Computed values

formula; case; method; remark; result
a CuInP2S6-type monolayer of CuInP2S6; at +1% biaxial strain, relaxed from a polar start, dipole pointing up; PBEsol with spin-orbit coupling; not checked against measurements; "VB edge position at Γ relative to E_vac on the upper side -5.860 eV; E_CBM(Γ) − E_vac (top side) -4.229 eV"
the gas-phase dissociative ionization e⁻ + InBr3(NHMe2) → InBr2(NHMe2) + Br⁺ + 2 e⁻; -; r²SCAN-D4//ωB97X-D3(BJ); not checked against measurements; thermochemical reaction threshold ΔE(0 K) 15.29 eV
bare Si(100), with buckled dimers (p(2×2)); "surface Si atom (bonded to 3 Si, and to Cl of the adsorbate; 0.3 Å below the adsorbate-free surface's top heavy atom) beside the adsorbed product of the step HfCl4 → HfCl3* + Cl*, coverage 0.85 per nm²"; HSE06 ΔSCF on r²SCAN+rVV10 geometries; "its lab check passed, but had no case like this; the product may have lower forms"; "Si 2p3/2 core ionization energy (relative to the vacuum level of the surface with no adsorbate, calibrated using one experimental peak) 105.29 eV; ΔBE(Si 2p3/2) vs. the substrate peak 1.00 eV"
gaseous Ir(OMe)2; name: dimethoxoiridium; r²SCAN-D4//ωB97X-D3(BJ); a ground state's spin is unsure; ΔE_elec (quartet − doublet) 0.21 eV
Hf0.5Zr0.5O2 (polar orthorhombic, Pca2_1) co-doped with La on 3.12% and Ga on 3.12% of cation sites, with charge-compensating vacancies on 1.56% of the O sublattice; fully relaxed, one Hf15Zr15LaGaO63 special quasirandom structure (SQS), single-domain, x_1 along the long axis and x_3 along P, with P referenced to fluorite; DFT (LDA); not checked against measurements; "elastic stiffness coefficient c44 (Voigt notation) 88 GPa; elastic stiffness coefficient c55 (Voigt notation) 89 GPa; elastic stiffness coefficient c66 (Voigt notation) 121 GPa"
[Co(HO2)(O2)(H2O)4] in water; "octahedral, quintet, ligand bound by 2 O, protonated at O; ligand, in any protonation state: peroxide"; B3LYP-D4/C-PCM with no outer waters; a ligand is largely a radical, so the oxidation state is only formal; "minimum Co–O_ligand bond length 1.953 Å; longest bond length from Co to the ligand's O 2.113 Å; shortest bond distance between cobalt and an aqua ligand 2.140 Å; length of the longest cobalt–water bond 2.196 Å"
one Cu atom on substrate-free monolayer 1H-WS2 with an isolated O_S point defect in the top S sublayer; -; RPBE on r²SCAN+rVV10 geometries; not checked against measurements; "ΔE‡ for downward passage through the sheet, relative to the landing site on the upper face 5.12 eV; through-sheet diffusion barrier from below, starting at the landing site 5.25 eV"
polar orthorhombic (Pca21) HfO2 with Sc on 6.25% of the cation sites and compensating vacancies on 1.56% of the O sites; one Hf30Sc2O63 quasi-random supercell as a single-domain (001) film, equibiaxial strain of +2%, Voigt axes set with 1 on the long axis and 3 on the polarization vector counted from the fluorite structure; r²SCAN+rVV10; not checked against measurements; "elastic stiffness coefficient c44 (Voigt notation) 86 GPa; elastic stiffness coefficient c55 (Voigt notation) 73 GPa; elastic stiffness coefficient c66 (Voigt notation) 108 GPa"